Calculated properties

Task: estimate the r²SCAN result for Li6O6Re (P-1, #2).
Answer: magnitude of the Re spin magnetic moment with spin-orbit coupling 0.41 μB and total spin magnetic moment with spin-orbit coupling 0.96 μB per formula unit

Task: estimate the r²SCAN result for Cl2Cu5PSe4 (Amm2, #38).
Answer: formation energy -0.29 eV atom⁻¹